Formula & Space group & Case & Theory & Calculated E$_g$ [eV] \\
\hline
CaSnBi$_2$ & P4/mmm, no. 123 & - & GGA-PBEsol & 0.00 \\
Sn4S2TeSe & Pm & on the lattice of Ge4S2TeSe & rVV10 & 0.00 \\